MoTiSiC3 [P3m1, No. 156], neutral molybdenum-site vacancy (site 2 of 2), supercell of 48 atoms; DFT-HSE06; density of states within about 0.4 eV of the Fermi level: 0.196 states/eV per atom
MoZr2Si2 [P4/mbm, No. 127]; DFT-r2SCAN; density of states within about 0.4 eV of the Fermi level: 0.370 states/eV per atom
PdNb2Zr2 [I4/mmm, No. 139], neutral zirconium-on-palladium antisite defect, supercell of 25 atoms; DFT (LDA); density of states within about 0.4 eV of the Fermi level: 1.087 states/eV per atom
Fr2CuF6 [Fm-3m]; r2SCAN+rVV10; density of states within about 0.4 eV of the Fermi level: 0.312 states/eV per atom; spin polarisation near the Fermi level: 99.59 %; largest spin moment on one atom: 0.623 μB
Sc5Si2As [Fmmm, No. 69], neutral scandium-site vacancy (14-fold site), supercell of 32 atoms; DFT-r2SCAN; density of states within about 0.4 eV of the Fermi level: 0.960 states/eV per atom
AlV2 [I4/mmm, No. 139]; MS1; density of states within about 0.4 eV of the Fermi level: 0.940 states/eV per atom
Ga2Ir2LaSr [P-3m1, No. 164], copper incorporated on the iridium sublattice, sublattice concentration 1/8; r2SCAN+SOC; density of states within about 0.4 eV of the Fermi level: 0.564 states/eV per atom
NiMg [P63/mmc, No. 194]; DFT-HSE06; density of states within about 0.4 eV of the Fermi level: 0.434 states/eV per atom
WTa2Si2 [P4/mbm, No. 127], neutral tungsten-site vacancy, supercell of 30 atoms; r2SCAN+SOC; density of states within about 0.4 eV of the Fermi level: 0.502 states/eV per atom
Pd2Te3 [P-3m1, No. 164], neutral tellurium self-interstitial, supercell of 30 atoms; DFT-r2SCAN; density of states within about 0.4 eV of the Fermi level: 0.512 states/eV per atom
WTaAs2 [Pmn21, No. 31]; DFT-r2SCAN; density of states within about 0.4 eV of the Fermi level: 0.382 states/eV per atom; energy of mixing from WAs and TaAs in the Pnma structure: -18.93 meV/atom
Pb14Pt3Pd3 [R3m, No. 160]; DFT-PBEsol; density of states within about 0.4 eV of the Fermi level: 0.495 states/eV per atom
AlPd3La2Si4 [P-4m2, No. 115]; MN15-L; density of states within about 0.4 eV of the Fermi level: 0.325 states/eV per atom
MnRuNiAl [F-43m], neutral Al-on-Ru antisite, 32-atom cell; TASK; density of states within about 0.4 eV of the Fermi level: 0.413 states/eV per atom; spin polarisation near the Fermi level: 44.44 %; net spin moment of the cell: 34.01 μB; largest spin moment on one atom: 3.820 μB
GeSi4C [Imm2, No. 44], neutral carbon-on-silicon antisite defect (next to 1 Ge and 3 Si), supercell of 30 atoms; DFT-PBEsol; density of states within about 0.4 eV of the Fermi level: 0.047 states/eV per atom
Co3Mo [I4/mmm, No. 139], neutral molybdenum-site vacancy, supercell of 32 atoms; DFT-PBEsol; density of states within about 0.4 eV of the Fermi level: 1.245 states/eV per atom; spin polarisation near the Fermi level: -22.88 %; net spin moment of the cell: 17.43 μB; largest spin moment on one atom: 1.261 μB